Simulation summary

We ran PBE0-D3(BJ) on the gas-phase reaction Mg(acac)2(AsH3) → Mg(acac)2 + AsH3 (acac: acetylacetonato) (remark: a ligand is only loosely held) and found that its reactant Mg-As distance to the leaving group is 3.837 angstrom, its total Wiberg-Mayer bond order to the leaving ligand is 0.00, its net Bader charge on the leaving group in the reactant is 0.00 e and its electronic dissociation energy to unrelaxed fragments is 19 kJ mol⁻¹.